At the HSE06+SOC level, an InAlAs (75% In)/In0.6875Al0.3125As0.125P0.875 heterostructure, pseudomorphic on InP(001) shows a conduction band lineup (In0.6875Al0.3125As0.125P0.875 measured from In0.75Al0.25As) of 0.479 eV, a valence band lineup (In0.75Al0.25As measured from In0.6875Al0.3125As0.125P0.875) of 0.375 eV, a calculated band gap E_g of In0.75Al0.25As of 0.878 eV and a calculated band gap E_g of In0.6875Al0.3125As0.125P0.875 of 1.732 eV.
According to HSE06+SOC, an InAlP (87.5% In)/In0.8125Ga0.1875As0.875P0.125 heterostructure, pseudomorphic on InP(001) has a conduction band lineup (In0.8125Ga0.1875As0.875P0.125 measured from In0.875Al0.125P) of -0.538 eV, a valence band lineup (In0.875Al0.125P measured from In0.8125Ga0.1875As0.875P0.125) of -0.493 eV, a calculated band gap E_g of In0.875Al0.125P of 1.573 eV and a calculated band gap E_g of In0.8125Ga0.1875As0.875P0.125 of 0.542 eV.